Computed values

A (10$\bar{1}$) slab of monoclinic Ba$_4$Ag$_3$In [Pm] was studied in DFT-r2SCAN, where its adsorption energy of the undissociated NH$_3$ molecule with the r²SCAN meta-GGA equals -0.65 eV. rhombohedral Gd$_3$YO$_6$ [R$\bar{3}$] was studied in r²SCAN+rVV10, where its ΔH$_f$ equals -3.79 eV atom⁻¹. A (22$\bar{1}$) slab of monoclinic BeSnAsP [Cc] was studied in r²SCAN+rVV10 (remark: may be polar), where its surface energy per unit area equals 1.17 J/m2. Within r²SCAN+rVV10, for its lowest face, orthorhombic LaIn$_4$ [Imma] is found to have a surface energy γ of 0.84 J/m2 and a work function of 3.90 eV. tetragonal Ba$_2$ZnGe$_2$S$_7$ [P$\bar{4}$2$_1$m] was studied in r²SCAN+rVV10, where its volume per atom equals 26.8 Å3/atom. Within r²SCAN+rVV10, spinel Y$_2$CdSe$_4$ is found to have a net spin moment of 0.00 μB per atom. The (100) surface of rock-salt TiC [Fm-3m] was studied in DFT-r2SCAN (remark: on (100), N next to Ti, H to C), where its r2SCAN energy of NH$_3$ fragments coadsorbed on neighboring sites equals 0.14 eV. Within r²SCAN+D4, monoclinic SbAsSe$_3$ [P2$_1$/c] is found to have a calculated energy gap of 1.39 eV. Within DFT-r2SCAN, CaNi2F6 [P-31m] (remark: the magnetic order is undecided) is found to have a maximum local moment m$_{max}$ of 1.72 μB, a μ$_{0M}$ of 0.41 T and a ferromagnetic stabilization energy relative to the lowest competing magnetic order of 0.0 meV per magnetic atom. Within DFT-r2SCAN, Nb18Si6C5S [C2/m] (no spin) is found to have a density of 7.25 g/cm^3, a cohesion energy of 6.85 eV atom⁻¹ and a density of states at the Fermi energy of 0.415 per eV per atom. monoclinic Sc$_5$S$_2$ [C2/c] was studied in DFT-r2SCAN, where its modulus of elasticity in shear equals 28 GPa and its modulus of elasticity equals 75 GPa. orthorhombic Ta$_7$Mo [Cmmm] was studied in DFT-r2SCAN, where its elongation of the equilibrium crystal habit equals 1, its Wulff shape flatness equals 1.01, its weighted surface energy γ̄ (Wulff shape) equals 2.72 J/m2, its formation energy of a 5-nanometer particle equals 0.329 eV atom⁻¹ and its sphericity Ψ of the equilibrium particle shape equals 0.95. Within r²SCAN+U, orthorhombic Y$_2$Mo$_3$O$_{12}$ [Pba2] is found to have a ΔH$_f$ of -2.62 eV atom⁻¹. Within DFT-r2SCAN, tetragonal TlIn$_3$Se$_4$ [I422] is found to have a net spin moment of 0.00 μB per atom. Within DFT-HSE06, Mg3CdO4 [P-43m] is found to have a calculated minimum vertical gap between the valence and conduction bands of 3.69 eV and a calculated fundamental gap including spin–orbit effects of 3.62 eV. monoclinic SrAg$_3$As$_2$ [C2/m] was studied in DFT-r2SCAN, where its modulus of elasticity in shear equals 24 GPa and its modulus of elasticity equals 64 GPa.